Computed values

According to LDA, ordered GaP0.875Sb0.125 (I-42m, No. 121) (-0.8% biaxial strain in the (001) plane) has a calculated smallest direct gap of 1.157 eV.